DFT results

Task: estimate the r2SCAN+U result for Ba2MnRhO6 (space group Fm-3m).
Answer: ΔEf -2.14 eV per atom